Calculated properties

formula	system	theory	remark	quadrupole coupling C_Q of ⁶⁷Zn [MHz]	field-gradient asymmetry η
a-InGaZnO4 at a low density of 4.75 g/cm³	Zn atom (bonded to 4 O at 1.85 to 2.05 Å), undefected host, quenched structure no. 8	r²SCAN	such values missed their lab check; a learned potential made the glass	31.4	0.44